ZnBe(CN2)2 in I212121 | DFT-r2SCAN | magnetic moment per atom 0.00 μB per atom